Computed values

Within r2SCAN shifted to the HSE06 gap, KSr4Sb3O12 (space group Im-3m) is found to have an onset of direct absorption at 10 per μm of 5.52 eV, a direct absorption at 589 nm of 0.00 per μm and an efficiency of an ideal solar cell 0.5 μm thick by direct absorption of 0.0 %.
CsBa2Mn2F11 (space group I4/mmm) was studied in HSE, where its theoretical band gap equals 3.7 eV.
Ca2CoAuN (space group P4/mmm) was studied in r²SCAN, where its colour CIELAB (L*) equals 73, its colour CIELAB (a*) equals 1, its colour CIELAB (b*) equals 4 and its colour CIELAB (C*) equals 4.
MgAg2Au2Ga (space group Pmc21) was studied in r²SCAN, where its electrons per atom (filled shells, Ga 4p) equals 2.8 and its band centre from the Fermi level (filled shells, Ga 4p) equals -3.86 eV.
Ba2C2I (space group P-1) was studied in r2SCAN+rVV10, where its bulk modulus equals 32 GPa.
C12H12Cl4Cu2N6 (space group C2/c) was studied in r2SCAN+rVV10, where its electrons per atom (filled shells, Cu 3d) equals 9.3, its band centre from the valence band top (filled shells, Cu 3d) equals -2.30 eV, its electrons per atom (filled shells, C 2p) equals 2.6, its band centre from the valence band top (filled shells, C 2p) equals -5.65 eV, its electrons per atom (filled shells, N 2p) equals 3.7 and its band centre from the valence band top (filled shells, N 2p) equals -5.60 eV.
Within r²SCAN, Hf4Fe7Si6 (space group Im-3m) is found to have a nearest neighbours (Fe–Si) of 2.37 Å and a nearest neighbours (Hf–Fe) of 2.73 Å.
K2S5 (dipotassium pentasulfide) (space group P212121) was studied in HSE, where its theoretical least direct gap equals 2.75 eV and its theoretical band gap with spin-orbit coupling equals 2.67 eV.
CaCo2P2 (space group I4/mmm) was studied in r²SCAN, where its magnetic moment equals 0.3 μB per atom.
SrAu2(SO4)4 (space group Fddd) was studied in r²SCAN, where its gap slope with pressure equals 20.4 meV/GPa, its theoretical gap slope with log volume equals -0.64 eV, its theoretical least direct gap slope with log volume equals -0.61 eV and its hydrostatic bulk modulus equals 31.6 GPa.
TaNb2B4 (space group Immm) was studied in r²SCAN, where its states at Fermi level with spin-orbit coupling equals 0.27 per eV per atom and its cohesive energy with spin-orbit coupling equals 7.25 eV/atom.
Within r²SCAN, CaAgIn2 (space group Cmcm) is found to have a plasma frequency of 4.42 eV, a rms Fermi velocity of 8.33 ×10⁵ m/s, a resistivity times mean free path of 21.8 ×10⁻¹⁶ Ω m², a lowest plasma frequency of 3.77 eV, a highest plasma frequency of 4.90 eV and a resistivity times mean free path along best axis of 17.4 ×10⁻¹⁶ Ω m².
Ca2Au2Zn (space group Immm) was studied in r²SCAN, where its resistivity times mean free path along worst axis equals 19.1 ×10⁻¹⁶ Ω m².
La2Pt3CuSi4 (space group P-4m2) was studied in r²SCAN, where its field gradient Vzz (La) equals 4.69 ×10²¹ V/m², its field gradient's asymmetry (La) equals 0.59, its quadrupole coupling size (La) equals 23.4 MHz, its highest NQR line (La) equals 4.83 MHz, its field gradient Vzz (Cu) equals -0.69 ×10²¹ V/m² and its field gradient's asymmetry (Cu) equals 0.00.
FeSn2(BO3)2 (space group C2/m) was studied in r2SCAN+U+rVV10 shifted to the HSE06 gap, where its theoretical onset above band gap equals 0.44 eV, its onset of direct absorption at 10 per μm equals 3.29 eV, its direct absorption at 589 nm equals 0.38 per μm and its efficiency of an ideal solar cell 0.5 μm thick by direct absorption equals 14.3 %.
NaEu(SeO4)2 (space group P-1) was studied in r²SCAN, where its magnetisation equals 0.42 T.